DFT results

scalar-relativistic r²SCAN predicts that a two-atom system of uncharged Cl and Ca in free space (Φ = V/VC, with VC the bare-nucleus Coulomb repulsion, lowest electronic state found) (remark: not checked against measurements) has a screening function φ(0.15 Å) of 0.360, a screening function φ(0.2 Å) of 0.275, a screening function φ(0.25 Å) of 0.220, a screening function φ(0.3 Å) of 0.180, a screening function φ(0.35 Å) of 0.144 and a screening function φ(0.4 Å) of 0.117.
scalar-relativistic r²SCAN gives a two-atom system of uncharged Mg and Te in free space (Φ = V/VC, with VC the bare-nucleus Coulomb repulsion, lowest electronic state found) (remark: not checked against measurements) a screening function φ(0.2 Å) of 0.245, a screening function φ(0.25 Å) of 0.189, a screening function φ(0.3 Å) of 0.151, a screening function φ(0.35 Å) of 0.123, a screening function φ(0.45 Å) of 0.0807 and a screening function φ(0.5 Å) of 0.0663.
scalar-relativistic r²SCAN predicts that an isolated pair of neutral Mg and Kr atoms (lowest electronic state found, the interaction energy over the bare nuclei's repulsion) (remark: not checked against measurements) has a screening function φ(0.2 Å) of 0.266, a screening function φ(0.25 Å) of 0.208, a screening function φ(0.3 Å) of 0.163, a screening function φ(0.35 Å) of 0.130, a screening function φ(0.4 Å) of 0.105 and a screening function φ(0.45 Å) of 0.0868.
scalar-relativistic r²SCAN gives a two-atom system of uncharged H and Rb in free space (Φ = V/VC, with VC the bare-nucleus Coulomb repulsion, lowest electronic state found) (remark: not checked against measurements) a screening function φ(0.6 Å) of 0.0709, a screening function φ(0.7 Å) of 0.0519, a screening function φ(0.8 Å) of 0.0383, a screening function φ(0.9 Å) of 0.0289, a screening function φ(1 Å) of 0.0224 and a screening function φ(1.1 Å) of 0.0170.
scalar-relativistic r²SCAN predicts that a two-atom system of uncharged In and Xe in free space (Φ = V/VC, with VC the bare-nucleus Coulomb repulsion, lowest electronic state found) (remark: not checked against measurements) has a screening function φ(2.4 Å) of 0.000138, a screening function φ(2.6 Å) of 7.42e-05, a screening function φ(2.8 Å) of 3.72e-05, a screening function φ(3 Å) of 1.64e-05, a screening function φ(3.25 Å) of 3.34e-06 and a screening function φ(3.5 Å) of -2.07e-06.
scalar-relativistic r²SCAN predicts that an isolated pair of neutral Rh and W atoms (lowest electronic state found, the interaction energy over the bare nuclei's repulsion) (remark: not checked against measurements; lacks spin-orbit coupling, which matters here) has a screening function φ(1.8 Å) of -4.83e-05 and a screening function φ(2 Å) of -0.000132.
scalar-relativistic r²SCAN gives a two-atom system of uncharged K and Ti in free space (Φ = V/VC, with VC the bare-nucleus Coulomb repulsion, lowest electronic state found) (remark: not checked against measurements) a screening function φ(0.2 Å) of 0.268, a screening function φ(0.25 Å) of 0.214, a screening function φ(0.3 Å) of 0.169, a screening function φ(0.35 Å) of 0.135, a screening function φ(0.4 Å) of 0.109 and a screening function φ(0.45 Å) of 0.0889.
scalar-relativistic r²SCAN predicts that a two-atom system of uncharged H and Nb in free space (Φ = V/VC, with VC the bare-nucleus Coulomb repulsion, lowest electronic state found) (remark: not checked against measurements) has a screening function φ(1.2 Å) of 0.00233, a screening function φ(1.3 Å) of -0.00105 and a screening function φ(1.4 Å) of -0.00361.
scalar-relativistic r²SCAN gives a two-atom system of uncharged Sc and W in free space (Φ = V/VC, with VC the bare-nucleus Coulomb repulsion, lowest electronic state found) (remark: not checked against measurements; lacks spin-orbit coupling, which matters here) a screening function φ(1 Å) of 0.00593, a screening function φ(1.1 Å) of 0.00402, a screening function φ(1.2 Å) of 0.00269, a screening function φ(1.3 Å) of 0.00174, a screening function φ(1.4 Å) of 0.00107 and a screening function φ(1.5 Å) of 0.000619.
scalar-relativistic r²SCAN gives a system of two uncharged Br atoms in free space (Φ = V/VC, with VC the bare-nucleus Coulomb repulsion, lowest electronic state found) (remark: not checked against measurements) a screening function φ(2.2 Å) of -0.000277.
scalar-relativistic r²SCAN gives a two-atom system of uncharged H and Cs in free space (Φ = V/VC, with VC the bare-nucleus Coulomb repulsion, lowest electronic state found) (remark: not checked against measurements) a screening function φ(0.05 Å) of 0.645, a screening function φ(0.07 Å) of 0.563, a screening function φ(0.1 Å) of 0.467, a screening function φ(0.125 Å) of 0.405, a screening function φ(0.15 Å) of 0.357 and a screening function φ(0.2 Å) of 0.287.
scalar-relativistic r²SCAN gives a system of two uncharged Mo atoms in free space (Φ = V/VC, with VC the bare-nucleus Coulomb repulsion, lowest electronic state found) (remark: not checked against measurements) a screening function φ(1.3 Å) of 0.00173, a screening function φ(1.4 Å) of 0.000972, a screening function φ(1.5 Å) of 0.000471, a screening function φ(1.6 Å) of 0.000156, a screening function φ(1.8 Å) of -0.000126 and a screening function φ(2 Å) of -0.000197.
scalar-relativistic r²SCAN predicts that a two-atom system of uncharged Ba and Ir in free space (Φ = V/VC, with VC the bare-nucleus Coulomb repulsion, lowest electronic state found) (remark: not checked against measurements) has a screening function φ(0.4 Å) of 0.0578, a screening function φ(0.45 Å) of 0.0454, a screening function φ(0.5 Å) of 0.0364, a screening function φ(0.6 Å) of 0.0242, a screening function φ(0.7 Å) of 0.0162 and a screening function φ(0.8 Å) of 0.0111.
scalar-relativistic r²SCAN gives a two-atom system of uncharged Ca and Nb in free space (Φ = V/VC, with VC the bare-nucleus Coulomb repulsion, lowest electronic state found) (remark: not checked against measurements) a screening function φ(1.2 Å) of 0.00539, a screening function φ(1.3 Å) of 0.00385, a screening function φ(1.4 Å) of 0.00270, a screening function φ(1.5 Å) of 0.00185, a screening function φ(1.6 Å) of 0.00125 and a screening function φ(1.8 Å) of 0.000535.
scalar-relativistic r²SCAN predicts that an isolated pair of neutral Be and Bi atoms (lowest electronic state found, the interaction energy over the bare nuclei's repulsion) (remark: not checked against measurements; lacks spin-orbit coupling, which matters here) has a screening function φ(0.8 Å) of 0.0217, a screening function φ(0.9 Å) of 0.0156, a screening function φ(1 Å) of 0.0113, a screening function φ(1.1 Å) of 0.00832, a screening function φ(1.2 Å) of 0.00615 and a screening function φ(1.3 Å) of 0.00454.
scalar-relativistic r²SCAN gives a two-atom system of uncharged Se and Kr in free space (Φ = V/VC, with VC the bare-nucleus Coulomb repulsion, lowest electronic state found) (remark: not checked against measurements) a screening function φ(1.3 Å) of 0.00350, a screening function φ(1.4 Å) of 0.00251, a screening function φ(1.5 Å) of 0.00179, a screening function φ(1.6 Å) of 0.00126, a screening function φ(1.8 Å) of 0.000622 and a screening function φ(2 Å) of 0.000318.